[PET-OMat-S (machine-learned potential)] thallium indium disulfide-III (space group #194): energy relative to the R-3m phase = 0.01 meV per atom